Calculated properties

formula  symmetry  case  functional  result
La3Y2  R-3m  -  r2SCAN-L  density of states within about 0.2 eV of the Fermi level 1.505 states/eV per atom
scandium platinum aluminum silicide (Sc2Pt4AlSi3)  P-4m2  -  MS-PBEl  density of states within about 0.4 eV of the Fermi level 0.496 states/eV per atom
Nb2In  I4/mmm  Ta substituting for Nb, 1 in 18  r2SCAN  density of states within about 0.4 eV of the Fermi level 0.796 states/eV per atom
Ir-Co compound IrCo5  P-62m  (10-10) surface plane, film thickness 15.1 Å  PBEsol  magnetic moment 1.47 μB/atom